Simulation summary

Calculations on the band of the symmetric Si-C stretch of CH3 bonded to Si (mixed with the symmetric Si-O stretch of O bonded to two Si; one mode per cell) at the reacting site before the step O-SiMe3* + ZnEt2 → O-ZnEt* + SiMe3Et (earlier: SiMe3(NMe2) binds at O-H and loses NMe2 as HNMe2) on α-cristobalite SiO2(101) with 4.9 single silanols per nm² (1.6 nm² cell) with r²SCAN+rVV10 yield a mean bond distance of the stretching bonds of 1.860 Å and a Cartesian spring constant between the bonded atoms along the internuclear axis of 15.3 eV/Å².